First-principles data

## CdKSb (Pnma, No. 62)
r2SCAN+rVV10 results
principal component of the electric field gradient at the antimony site: -10.5 ×10²¹ V/m²
asymmetry parameter of the electric field gradient at Sb: 0.36
magnitude of C<sub>Q</sub>(Sb): 138 MHz
Sb NQR frequency ν<sub>NQR</sub> (highest line): 40.3 MHz

## CaZnOS (P63mc)
DFT (r2SCAN) results
principal component of the electric field gradient at the sulfur site: -3.10 ×10²¹ V/m²
asymmetry parameter of the electric field gradient at S: 0.00
magnitude of C<sub>Q</sub>(S): 5.20 MHz
S NQR frequency ν<sub>NQR</sub> (highest line): 2.60 MHz

## ScCu<sub>3</sub>Ba<sub>2</sub>O<sub>6</sub> (P4/mmm, No. 123)
r2SCAN+U results
principal component of the electric field gradient at the barium site: 14.4 ×10²¹ V/m²
asymmetry parameter of the electric field gradient at Ba: 0.00
magnitude of C<sub>Q</sub>(Ba): 82.1 MHz
Ba NQR frequency ν<sub>NQR</sub> (highest line): 41.0 MHz
principal component of the electric field gradient at the scandium site: 0.22 ×10²¹ V/m²
asymmetry parameter of the electric field gradient at Sc: 0.00

## Ag(NO3)2 (P2_1/c)
r2SCAN+rVV10 results
principal component of the electric field gradient at the silver site: -2.32 ×10²¹ V/m²
asymmetry parameter of the electric field gradient at Ag: 0.78
principal component of the electric field gradient at the nitrogen site: 0.98 ×10²¹ V/m²
asymmetry parameter of the electric field gradient at N: 0.72
magnitude of C<sub>Q</sub>(N): 0.484 MHz
N NQR frequency ν<sub>NQR</sub> (highest line): 0.450 MHz

## RbKYb2P2 (P4mm)
r2SCAN+rVV10 results
principal component of the electric field gradient at the rubidium site: -2.10 ×10²¹ V/m²
asymmetry parameter of the electric field gradient at Rb: 0.00
magnitude of C<sub>Q</sub>(Rb): 6.77 MHz
Rb NQR frequency ν<sub>NQR</sub> (highest line): 3.39 MHz
principal component of the electric field gradient at the potassium site: -1.24 ×10²¹ V/m²
asymmetry parameter of the electric field gradient at K: 0.00

## ZnCa<sub>3</sub>Ge<sub>5</sub>O<sub>14</sub> (P321, No. 150)
DFT (r2SCAN) results
principal component of the electric field gradient at the calcium site: 2.37 ×10²¹ V/m²
asymmetry parameter of the electric field gradient at Ca: 0.39
magnitude of C<sub>Q</sub>(Ca): 2.34 MHz
Ca NQR frequency ν<sub>NQR</sub> (highest line): 0.494 MHz
principal component of the electric field gradient at the zinc site: -2.50 ×10²¹ V/m²
asymmetry parameter of the electric field gradient at Zn: 0.00

## Pt<sub>3</sub>PdBa<sub>8</sub> (R-3m, No. 166)
r2SCAN+rVV10 results
principal component of the electric field gradient at the palladium site: -1.38 ×10²¹ V/m²
asymmetry parameter of the electric field gradient at Pd: 0.00
magnitude of C<sub>Q</sub>(Pd): 22.0 MHz
Pd NQR frequency ν<sub>NQR</sub> (highest line): 6.61 MHz

## C<sub>13</sub>H<sub>13</sub>NOS (P2<sub>1</sub>, No. 4)
r2SCAN+rVV10 results
principal component of the electric field gradient at the oxygen site: -12.9 ×10²¹ V/m²
asymmetry parameter of the electric field gradient at O: 0.38
magnitude of C<sub>Q</sub>(O): 7.97 MHz
O NQR frequency ν<sub>NQR</sub> (highest line): 2.33 MHz
principal component of the electric field gradient at the nitrogen site: -7.82 ×10²¹ V/m²
asymmetry parameter of the electric field gradient at N: 0.03

## V2MnCoIr2Al2 (P-4m2)
DFT (r2SCAN) results
principal component of the electric field gradient at the aluminum site: -0.41 ×10²¹ V/m²
asymmetry parameter of the electric field gradient at Al: 0.72
magnitude of C<sub>Q</sub>(Al): 1.46 MHz
Al NQR frequency ν<sub>NQR</sub> (highest line): 0.406 MHz

## AlPt<sub>6</sub>Ti<sub>5</sub> (Cmmm, No. 65)
DFT (r2SCAN) results
principal component of the electric field gradient at the aluminum site: 0.80 ×10²¹ V/m²
asymmetry parameter of the electric field gradient at Al: 0.27
magnitude of C<sub>Q</sub>(Al): 2.83 MHz
Al NQR frequency ν<sub>NQR</sub> (highest line): 0.837 MHz

## CaLaPd2In4 (Amm2)
DFT (r2SCAN) results
principal component of the electric field gradient at the calcium site: 2.35 ×10²¹ V/m²
asymmetry parameter of the electric field gradient at Ca: 0.83
magnitude of C<sub>Q</sub>(Ca): 2.32 MHz
Ca NQR frequency ν<sub>NQR</sub> (highest line): 0.460 MHz
principal component of the electric field gradient at the lanthanum site: 8.14 ×10²¹ V/m²
asymmetry parameter of the electric field gradient at La: 0.16

## YIr6B5 (C2/m)
DFT (r2SCAN) results
principal component of the electric field gradient at the yttrium site: 7.37 ×10²¹ V/m²
asymmetry parameter of the electric field gradient at Y: 0.62

## In<sub>3</sub>NiLa<sub>8</sub> (P6<sub>3</sub>mc, No. 186)
DFT (r2SCAN) results
principal component of the electric field gradient at the nickel site: 0.69 ×10²¹ V/m²
asymmetry parameter of the electric field gradient at Ni: 0.00
magnitude of C<sub>Q</sub>(Ni): 2.70 MHz
Ni NQR frequency ν<sub>NQR</sub> (highest line): 1.35 MHz
principal component of the electric field gradient at the indium site: -3.29 ×10²¹ V/m²
asymmetry parameter of the electric field gradient at In: 0.24

## Ag<sub>3</sub>SbI<sub>2</sub>Cl<sub>6</sub> (C2/m, No. 12)
r2SCAN+rVV10 results
principal component of the electric field gradient at the antimony site: 1.08 ×10²¹ V/m²
asymmetry parameter of the electric field gradient at Sb: 0.46
magnitude of C<sub>Q</sub>(Sb): 14.2 MHz
Sb NQR frequency ν<sub>NQR</sub> (highest line): 4.11 MHz
principal component of the electric field gradient at the iodine site: 28.2 ×10²¹ V/m²
asymmetry parameter of the electric field gradient at I: 0.65

## GaPd<sub>9</sub>Zr<sub>2</sub> (P4/mmm, No. 123)
DFT (r2SCAN) results
principal component of the electric field gradient at the zirconium site: 0.09 ×10²¹ V/m²
asymmetry parameter of the electric field gradient at Zr: 0.00
magnitude of C<sub>Q</sub>(Zr): 0.396 MHz
Zr NQR frequency ν<sub>NQR</sub> (highest line): 0.119 MHz
principal component of the electric field gradient at the gallium site: -0.09 ×10²¹ V/m²
asymmetry parameter of the electric field gradient at Ga: 0.00

## TlZnSb (Pnma, No. 62)
r2SCAN+rVV10 results
principal component of the electric field gradient at the antimony site: -1.03 ×10²¹ V/m²
asymmetry parameter of the electric field gradient at Sb: 0.37
magnitude of C<sub>Q</sub>(Sb): 13.5 MHz
Sb NQR frequency ν<sub>NQR</sub> (highest line): 3.94 MHz